Computed values

With DFT-PBEsol, we obtain for a sheet of TiSe2 (on the lattice of HfSe2) an average nearest-neighbour interatomic distance of 2.584 Å, a thickness between the outermost atoms of 2.892 Å and an average distance from the Ti site to its 6 nearest neighbors of 2.584 Å. Calculations on an isolated sheet of Ga2NCl with DFT-PBE yield an average nearest-neighbour interatomic distance of 2.004 Å, a thickness between the outermost atoms of 5.591 Å, a cell parameter a of 3.285 Å, a unit cell dimension b of 9.579 Å and a first-shell ⟨d⟩ at the Ga site of 1.880 Å. Calculations on WNb3 (R-3m, #166) (cell parameters taken from WMo3) with DFT (r2SCAN) yield an average nearest-neighbour interatomic distance of 2.735 Å and an average distance from the Nb site to its 8 nearest neighbors of 2.736 Å. With DFT-PBEsol, we obtain for an isolated sheet of Ge2SbAlS5 (both in-plane lattice constants changed by +1.6%) an average nearest-neighbour interatomic distance of 2.589 Å, a thickness between the outermost atoms of 12.08 Å, a shortest S–neighbor distance in the first coordination shell of 2.393 Å and a distance from S to its farthest first-shell neighbor of 2.857 Å. Calculations on InGaPSb (P3m1) (+1% biaxial strain in the (0001) plane, other dimensions held) with DFT-PBEsol yield an average nearest-neighbour interatomic distance of 2.496 Å, a shortest Ga–neighbor distance in the first coordination shell of 2.377 Å and a distance from Ga to its farthest first-shell neighbor of 2.636 Å. With DFT-PBE, we obtain for InAlPAs (Pmm2) (on the lattice of InGaPAs) an average nearest-neighbour interatomic distance of 2.483 Å and an average distance from the Al site to its 4 nearest neighbors of 2.460 Å. Calculations on HgIn2As2Br2 (C2) (+1.12% shear strain between [001] and [010]) with DFT-PBE yield an average nearest-neighbour interatomic distance of 2.634 Å, a shortest Br–neighbor distance in the first coordination shell of 2.713 Å and a distance from Br to its farthest first-shell neighbor of 2.875 Å. Calculations on AuCd (Pm-3m, #221) (cell parameters taken from AuZn) with DFT-PBE yield an average nearest-neighbour interatomic distance of 2.755 Å and an average distance from the Cd site to its 8 nearest neighbors of 2.755 Å.